Calculated properties

Formula, Space group, Theory, Remark, Electron effective mass [m_e]
Cl1 Ge1 N3, No. 11, PBEsol, doubtful, 1.36
As1 In3 P2, No. 186, PBEsol, doubtful: the gap is so narrow that the bands may be inverted, 0.02
Ca1 Cl1 Cs2 I3, No. 71, LDA, -, 0.31
Mg1 Na2 P4 Rb2 Zn3, No. 42, r2SCAN, -, 0.17
Al1 C1 O1 Y1, No. 186, vdW-DF2, -, 0.54
Ba1 Rb2 Sn2 Te4, No. 12, r²SCAN+SOC, -, 0.25
Ba1 Ca1 O4 Sr2, No. 123, r2SCAN, -, 0.54
Cd3 S1 Te3 Zn1, No. 156, r2SCAN, -, 0.12
Ge1 In4 P2 S1, No. 121, HSE06, -, 0.07
K2 Se4 Ta1 Tl1, No. 121, TM, -, 1.02
Bi1 Ge1 Te3, No. 162, r²SCAN+D3(BJ), doubtful, 0.19
As1 Au1 K1 Rb1, No. 40, PBEsol, -, 0.32
Br6 Cd1 Th1, No. 12, LDA (VWN), -, 0.49
La1 O8 Si2 Ta1, No. 119, PBEsol, doubtful, 2.14
Au1 Br2 Cl1 Na4, No. 10, PBEsol, -, 0.34
Li5CuO4, C2/m, r2SCAN, -, 1.18